{"compound": "TaNbO4", "space_group": "I41", "method": "DFT (r2SCAN)", "modulus of elasticity in shear [GPa]": 100, "E [GPa]": 259}
{"compound": "BaTi(AsO4)2", "space_group": "C2/m", "method": "hybrid DFT (HSE06)", "atomic volume [Å³ per atom]": 15}
{"compound": "KTb2CuS4", "space_group": "Cmcm", "system": "(011) surface", "method": "DFT (r2SCAN)", "surface energy σ [J/m^2]": 0.7}
{"compound": "FeCo4Al3", "space_group": "P4/mmm, #123", "method": "DFT (r2SCAN)", "remark": "the magnetic order is undecided", "magnetic moment [μB/atom]": 0.7}